First-principles data

[hybrid DFT (HSE06)] GaInSeTe, two-dimensional crystal (remark: doubtful): E_vac − E_VBM = 5.29 eV
[DFT (PBE)] NiAs-type MgTe [P63/mmc], (10-10) surface, 7.3 Å film: E_vac − E_VBM = 5.64 eV